Computed values

| Crystal | Symmetry | System | Functional | Remark | Ionization potential [eV] |
|---|---|---|---|---|---|
| Ca₂MnI₆ | - | isolated sheet | HISS | - | 7.49 |
| CsGaCl₃ | #2 | (010) slab, 6.6-Å-thick slab | PBEsol+D3(BJ) | - | 5.86 |
| ordered CdS₀.₇₅Te₀.₂₅ | #8 | (010) slab, 4.2-Å-thick slab | vdW-DF3-opt1 | - | 6.08 |
| Cu₂O₃ | #43 | (010) slab, 5.9-Å-thick slab | HLE16 | - | 8.59 |
| BaBi₂O₄ | #12 | isolated sheet, 1-layer | rVV10 | - | 4.91 |
| Ga3Al2Sb5 | C2 | (100) surface, 19.4 Å film | PBEsol | - | 4.86 |
| Ga2Al3As2Sb3 | R3m | (11-20) surface, 4.2 Å film | TASK | - | 5.45 |
| NaAlP₂Se₆ | - | isolated sheet | r2SCAN | - | 6.45 |
| TlNiO₃ | #62 | (001) slab, 5.2-Å-thick slab | HISS | - | 7.66 |
| IrSbP | #14 | (010) slab, 12.3-Å-thick slab | HSE06 | - | 5.15 |
| Li₂ZnSi | #194 | (0001) slab, 4.1-Å-thick slab | r2SCAN+D3(BJ) | - | 1.91 |
| ZnInNO | Pmc21 | (010) surface, 17.4 Å film | r2SCAN | - | 5.57 |
| CaTlTeI | #160 | isolated sheet, 2L | rVV10 | doubtful | 6.02 |
| InGa₂BAs₄ | #160 | (11-20) slab, 5.9-Å-thick slab | r2SCAN | - | 4.78 |
| KTaN2 | I-42d | (110) surface, 8.2 Å film | HSE06 | - | 4.01 |
| Pb5SnS4Se2 | P-3m1 | (10-10) surface, 3.6 Å film | HSE06 | - | 4.51 |
| Ca2ScBiO6 | P21/c | (010) surface, 5.8 Å film | r2SCAN | - | 5.98 |
| PbSbO₂I | #11 | (010) slab, 10.6-Å-thick slab | HSEsol | - | 5.99 |
| TiMo₂S₅Se | - | isolated sheet | WC | - | 6.09 |
| CdHgO2 | R-3m | (11-20) surface, 5.2 Å film | TPSS | - | 5.23 |
| ordered BiSbS₁.₅Te₁.₅ | - | isolated sheet | HSE06 | - | 5.67 |
| ordered HfS₀.₂₅Se₁.₅Te₀.₂₅ | #8 | isolated sheet, 1-layer | optB88-vdW | doubtful | 5.47 |
| CaZnPH | R-3m | (11-20) surface, 6.0 Å film | HSE06 | - | 4.58 |
| Ca₂CuF₈ | #12 | (100) slab, 4.4-Å-thick slab | PBEsol+D3(BJ) | - | 6.04 |
| Sr2ZnO2I2 | I4/mmm | sheet, 2 layers | HISS+SOC | - | 6.68 |
| AlBNP | #156 | (11-20) slab, 6.3-Å-thick slab | r2SCAN | - | 5.44 |
| SrAc2S2H4 | I4/mmm | (100) surface, 4.2 Å film | HSEsol | - | 4.71 |
| SrMnTeO₆ | #149 | (11-20) slab, 7.6-Å-thick slab | PBEsol | - | 5.61 |
| ScCuSSe | #12 | (100) slab, 6.2-Å-thick slab | r2SCAN | - | 4.86 |
| Ba4PI5 | C2/m | (010) surface, 9.7 Å film | HSE12s | - | 4.34 |
| Ge₂Bi₂Se₅ | #164 | isolated sheet, 2L | r2SCAN+rVV10 | - | 5.48 |
| cubic Mg₂Ge | - | (111) slab, 14.7-Å-thick slab | LDA | - | 3.30 |